Computed values

At the r2SCAN+rVV10 level, a shorted FeCAP made of (001)-oriented Pca21 HfO2 and Zr(0001) electrodes (8 cation planes thick, hcp Zr strained to fit the film, abrupt single-domain model, polarization counted from cubic fluorite, at the interface that the polarization points toward) (remark: not checked against measurements; the electrode is strained by up to 7.1%; an electrode reconstructed) shows a 2D density of O(film)···Zr(electrode) close contacts of 20.4 per nm², a shortest distance from a film oxygen atom to an electrode zirconium atom of 2.18 Å, a mean interfacial bond length between film O and electrode Zr of 2.29 Å, a 2D density of Hf(film)···Zr(electrode) close contacts of 31.8 per nm², a shortest distance from a film hafnium atom to an electrode zirconium atom of 2.89 Å and a mean interfacial bond length between film Hf and electrode Zr of 3.39 Å.